First-principles data

We ran DFT-r2SCAN on melilite-type Eu₂MgSi₂O₇ and found that its Si–O nearest-neighbor distance is 1.61 Å, its Mg–O nearest-neighbor distance is 1.94 Å and its Eu–O nearest-neighbor distance is 2.55 Å.
We ran DFT-r2SCAN on Ag₂GeS₃ (Cmc2₁, no. 36) and found that its largest linear electro-optic coefficient is 4.89 pm/V, its largest EO figure of merit n³r is 97.5 pm/V and its largest electro-optic n³r normalised to the permittivity along the field is 9.81 pm/V.
When Ba₅CrN₅ (C2/m, no. 12) (temperature: 600 K) is calculated with r2SCAN+rVV10, the 50% thermal conductivity accumulation frequency is 30 1/cm and the 90% thermal conductivity accumulation frequency is 79 1/cm.
When MgB₂C₂ (Cmce, no. 64) is calculated with DFT-HSE06, the high-frequency dielectric constant is 7.88, the refractive index is 2.81, the birefringence δ is 0.680, the normal-incidence reflectance below the band gap is 0.225 and the αel is 7.90 Å³ per formula unit.